Computed values

According to DFT (r2SCAN), an H atom (neighbours Ga at 1.57 Å (which has 3 O); nearest O at 2.72 and 2.80 Å) at an O vacancy holding one H (charge -1; as H on metal; the missing O was bonded to 2 Ga and 2 Zn; nearest metals Ga at 1.8 Å, Zn at 2.5 Å, Ga at 2.9 Å, In at 3.3 Å and Zn at 3.5 Å) in InGaZnO4 in a low-density amorphous state at 5.24 g/cm³ (remark: such values missed their lab check, which had only other elements; a learned potential made the glass; it may ionize in a larger cell; metals trap two of the electrons, and in HSE06 such forms are almost never as stable as charge +1; includes a lasting rearrangement of the glass) has a quadrupole coupling C_Q of ²H of 0.073 MHz and a field-gradient asymmetry η of 0.02.